First-principles data

HgAu₂GeSeS₃ [Cm, monoclinic], (312̄) facet by r²SCAN => surface energy per unit area 0.24 J m-2
cubic PbHfO₃ [Pm3̄m, cubic], (310) facet by r²SCAN (remark: perhaps lowered by a distortion) => surface energy per unit area 1.02 J m-2
Ca₁₆RuSi₇O₃₂ [P1, triclinic], (121) facet by r²SCAN (remark: may be polar) => surface energy per unit area 1.07 J m-2
intermetallic Zr₃ZnGa₃ [C2/m, monoclinic], (100) facet by r²SCAN => surface energy per unit area 1.81 J m-2